First-principles data

amorphous HfO2 covered by Al3Hf; r2SCAN (remark: a learned potential made the glass; this method failed a lab check: effective work function on HfO₂); effective workfunction Φ_eff: 3.52 eV